[PW91] BaCaTi2O6 in P4/mmm (remark: doubtful): hole mass (harmonic mean over directions) = 1.575 m_e
[DFT (LDA)] ScAlN2 in P-3m1, no. 164: calculated smallest direct gap = 1.259 eV